Calculated properties

[r2SCAN + dilute-defect thermodynamics with r2SCAN vibrations] ScAl (space group Pm-3m), interstitial Al, Al-Al dumbbell on Al's site, oriented about ⟨-111⟩ (remark: not checked against measurements): log10 of the equilibrium concentration per lattice site at 400 °C (stoichiometric crystal) = -21.9, log10 of the equilibrium concentration per lattice site at 400 °C (0.2 at.% excess Al) = -20.1, log10 of the equilibrium concentration per lattice site at 400 °C (0.2 at.% excess Sc) = -23.6
[r2SCAN+rVV10] fivefold-coordinated site on GaF3(01-12), reaction Ga* + F* + H(Me2amd)(g) → Ga(Me2amd)* + HF(g) (Me2amd = N,N'-dimethylacetamidinate) at a top Ga atom (originally bonded to 5 F), surface unit cell of 2.01 nm² (remark: not checked against measurements): reaction energy of the ligand's uptake = -1.57 eV
[HSE06-D3(BJ)//r2SCAN+rVV10] non-crystalline Si3N4 with 4.3 surface NH2 and 4.3 surface NH per square nanometer, reaction Ru(tmm)(CO)3 → Ru(tmm)(CO)2* + CO (Ru(tmm)(CO)3 = tricarbonyl(trimethylenemethane)ruthenium) at a full inhibitor layer of butanoic acid (bound by nPrCOOH + NH2* → C4H7O2* + NH3; 4.3 per nm²), 1.16 nm² surface unit cell (remark: not checked against measurements; from a constrained structure, not a true saddle; its edge-sharing tetrahedra may be unusually reactive; one patch of a glass that a learned potential made; the slab has a lower form): transition-state energy (relative to the separated reactants) = 3.11 eV, activation barrier (from the adsorbed state) = 3.74 eV, shift of the transition-state energy by the inhibitor (inhibited less uninhibited surface, each at its best site) = 2.27 eV
[scalar-relativistic Hartree-Fock] an isolated pair of neutral S and Ca atoms, lowest electronic state found, head-on collision, by centre-of-mass energy (remark: not checked against measurements): distance of closest approach (at 1 eV) = 1.877 Å, distance of closest approach (at 3 eV) = 1.802 Å, distance of closest approach (at 10 eV) = 1.574 Å, distance of closest approach (at 30 eV) = 1.267 Å, distance of closest approach (at 100 eV) = 0.966 Å, distance of closest approach (at 300 eV) = 0.704 Å
[GGA-PBEsol] CsCl-type LuPd (space group Pm-3m) (remark: not checked against measurements): squared Drude plasma energy = 48.7 eV²
[BEEF-vdW on rescaled rev-vdW-DF2 geometries] Pt(111) slab with a single Ru-for-Pt substitution at 2.3 Å depth (remark: the same calculation in rev-vdW-DF2 missed its lab check on pure metals): substitution energy (Ru taken from solid Ru, Pt returned to solid Pt) = 0.06 eV, segregation energy (from the like site 4.6 Å deep, negative if this site is favored) = 0.01 eV
[DFT-LDA] GaN (wurtzite), Si content 18.8% of cation sites, compensating cation vacancies 6.25% of cation sites, fully relaxed, one Ga36Si9N48 SQS, lowest unconstrained polarization switching pathway found for 48 f.u. (remark: not checked against measurements): switching barrier = 90.3 meV per formula unit
[optB88-vdW//rev-vdW-DF2] reaction SiCl2N(CH3)2* → N(CH3)2* + SiCl2* on Si/Ti-terminated C54-TiSi2(131) (axes a < b < c) (remark: not checked against measurements): reaction energy (each species adsorbed separately) = -0.44 eV
[r²SCAN] elemental rhodium (space group Fm-3m), bound vacancy–phosphorus pair, P in 12-fold Rh coordination: shortest P-Rh distance = 2.67 Å, distance of P from the nearest ideal Rh site (a vacated one) = 0.00 Å
[TASK on r2SCAN geometries] Bi-doped Ge (Fd-3m, 3.4×10²⁰ cm⁻³, 0.781 at.% substitutional Bi), periodic charge-neutral doping, pristine r2SCAN lattice constants, SOC not included, using the L-valley conduction band edge (remark: not checked against measurements; the sampled k-points may miss some valleys): Fermi level above the conduction band edge (undoped host with as many electrons in jellium) = 0.276 eV
[rev-vdW-DF2] NHNH adsorbed on Ir(211) (remark: this method missed its lab check): adsorption energy (negative if bound) = -3.04 eV, formation energy (against NH3(g) and H2(g)) = 0.21 eV
[PBE0-D3(BJ)/SMD//B3LYP-D4] reaction [Si(OH)3–OB(OH)3]⁻(aq) + HF2⁻(aq) (Si–O cleavage, borosilicate glass cluster model), explicit solvation by 3 further H2O, 1 mol dm⁻³ etchant, by an associative mechanism (remark: this method missed its lab check; the change with temperature is unreliable; continuum solvation is poor at so high a charge): log10 of the Eyring rate per bond in s⁻¹ (80 °C, 1 mol/L of etchant) = 2.1